Computed values

According to r2SCAN+rVV10, a free-standing (10-11) film of 6 cation layers cut from hexagonal (P-3m1) La2O3 (hkl relative to a 3.9 Å × 3.9 Å × 6.1 Å cell, unpassivated) (remark: not checked against measurements) has a mean Bader charge of the cations in cation layer 1, counted inward from the surface and averaged over the two faces of 2.01 e, a mean Bader charge of the cations in cation layer 2, counted inward from the surface and averaged over the two faces of 2.08 e and a mean Bader charge of the cations in cation layer 3, counted inward from the surface and averaged over the two faces of 2.07 e.